Computed values

CaBiF7 (P21212) by r²SCAN => V$_{avg}$ (vs. Li, lower cutoff 1.5 V) 3.92 V, lithium storage capacity with a lower cutoff voltage of 1.5 V 351 mAh/g, volume change on Li uptake down to 1.5 V 16 %